Simulation summary

Calculations on Ta5W4B2 (space group Cmmm) (no spin) with r²SCAN yield a density of 17.01 g/cm³, a cohesive energy of 7.99 eV/atom and a states at Fermi level of 0.433 per eV per atom.
With r2SCAN+U, we obtain for SrMn(CO$_3$)$_2$ (space group R$\bar{3}$) a density of 3.59 g/cm³ and an energy above competing phases of 19 meV/atom.
With r2SCAN+rVV10, we obtain for GaSb$_3$O$_6$ (space group P2$_1$) a density of 5.53 g/cm³, an energy above competing phases of 73 meV/atom and a cohesive energy of 4.40 eV/atom.
With r²SCAN, we obtain for HfGeBr$_4$Cl$_2$ (space group P1) a density of 4.17 g/cm³, an energy above competing phases of 11 meV/atom and a cohesive energy of 3.65 eV/atom.
Calculations on disilicon tritelluride (Si$_2$Te$_3$) (space group P$\bar{3}$1m) with r2SCAN+rVV10 yield a density of 4.43 g/cm³, an energy above competing phases of 23 meV/atom and a cohesive energy of 3.50 eV/atom. Measurements on Si2Te3 (hexagonal, P-31c) find a density of 4.5 g/cm³.
With r²SCAN, we obtain for cubic Sc3AgN (space group Pm-3m) a density of 4.93 g/cm³, an energy above competing phases of 26 meV/atom, a cohesive energy of 4.95 eV/atom and a states at Fermi level of 0.70 per eV per atom.
With r2SCAN+rVV10, we obtain for Ge$_3$SiH$_4$ (space group P3m1) a density of 3.08 g/cm³, an energy above competing phases of 98 meV/atom and a cohesive energy of 3.20 eV/atom.
With r²SCAN, we obtain for Hf2Ta2O9 (space group C2/c) a density of 8.97 g/cm³, an energy above competing phases of 19 meV/atom and a cohesive energy of 7.57 eV/atom.